Calculated properties

Crystal  Space group  System  Functional  Remark  Result
amorphous InGaZnO4 (a-InGaZnO4)  -  Ga atom (neighbours O at 1.85, 1.85 and 1.87 Å; H at 1.59 Å; nearest metal Ga at 3.03 Å; 1.59 Å from the defect) at an O vacancy holding two H (charge 0; as two H on metals; the missing O was bonded to 1 In and 2 Ga; nearest metals Ga at 2.0 Å, Ga at 2.0 Å, In at 2.4 Å, Zn at 2.9 Å and Zn at 3.0 Å)  r2SCAN  such values missed their lab check; a learned potential made the glass  quadrupole interaction constant C_Q of the ⁷¹Ga nucleus -9.4 MHz; electric field gradient asymmetry parameter 0.29
amorphous Al2O3 film surface with an areal OH density of 7.2/nm²  -  trimethylaluminium adsorbed on a full inhibitor layer of aniline (bound by aniline + OH* → C6H6N* + H2O; 4.5 per nm²), less one molecule per cell,, 1.11 nm² of surface per supercell  transition-state theory on r2SCAN+rVV10  not checked against measurements; one patch of a glass that a learned potential made; the slab has a lower form; with estimated vibrations  k_B T² d ln k_des/dT for molecular desorption at 250 °C 0.90 eV; log₁₀ of the Arrhenius prefactor for desorption of the intact molecule, in s⁻¹, at 250 °C 15.9; log10(k_des/s⁻¹) for molecular desorption at 150 °C 5.2; log10(k_des/s⁻¹) for molecular desorption at 250 °C 7.3; log10(k_des/s⁻¹) for molecular desorption at 350 °C 8.6
amorphous In-Ga-Zn oxide (In:Ga:Zn = 3:1:2)  -  In atom (bonded to 6 O at 2.07 to 2.36 Å), defect-free, quenched sample 4  r2SCAN with semicore states  such values missed their lab check, which had only other elements; a learned potential made the glass  ¹¹⁵In nuclear quadrupole coupling constant (C_Q) -229 MHz
β-Ga2O3 (C2/m) with 2.78% F occupancy of the O sublattice (N_F = 1.6×10²¹ cm⁻³)  -  periodic supercell, dopant charge state q = 0, site next to 3 Ga (1 on tetrahedral sites), undoped r2SCAN cell parameters, site point group m, SOC not included  HSE06 on r2SCAN geometries  not checked against measurements; another form is close in energy, and other methods may prefer it  doped-to-undoped band velocity ratio at the Fermi surface, corrected for supercell band folding 1.03; unfolded spectral weight at the Fermi level 97 %; projection of the band onto F atoms at the Fermi surface 1.2 %; band weight on replaced host atom (undoped, at FS) 1.5 %
P6_3mc AlN  -  (0001) film with ε_xx = ε_yy = +1% in the film plane, single domain  PBEsol  not checked against measurements  elastic constant C11 361 GPa; elastic constant C12 122 GPa; elastic constant C13 106 GPa; elastic constant C33 325 GPa; elastic constant C44 115 GPa
amorphous indium-zinc oxide (1:3 In:Zn)  -  Zn atom (neighbours O at 1.96, 1.98, 2.02 and 2.03 Å; nearest metal Zn at 2.67 Å; 3.21 Å from the defect) at interstitial H (charge +1; as a hydroxyl; nearest metals Zn at 2.5 Å, Zn at 2.5 Å, Zn at 2.6 Å, Zn at 2.6 Å and Zn at 2.6 Å)  LAK on r2SCAN geometries  such values missed their lab check; a learned potential made the glass; includes a lasting rearrangement of the glass  nuclear quadrupole coupling constant C_Q of ⁶⁷Zn -10.3 MHz; electric field gradient asymmetry parameter 0.68
amorphous SiO2 with 4.1 OH per nm²  -  reaction Mo(CO)6 → Mo(CO)5* + CO, 1.45 nm² cell  rev-vdW-DF2//r2SCAN+rVV10  not checked against measurements; one patch of a glass that a learned potential made; the slab has a lower form  reaction energy with the products still adsorbed, referenced to the separated reactants 0.32 eV; reaction energy from the separated reactants to the separated products 0.41 eV; ΔE_des (gaseous product) 0.09 eV
Al3Sc  #221  freestanding 1.02-nm-thick (100)-oriented thin film, 5 atomic layers, Al-terminated on both sides, ordered H adlayer of 6 atoms/nm² on the top surface  PBEsol on rescaled r2SCAN geometries  not checked against measurements  adsorption energy per H atom relative to ½ H2 (negative = bound, no ZPE) -0.07 eV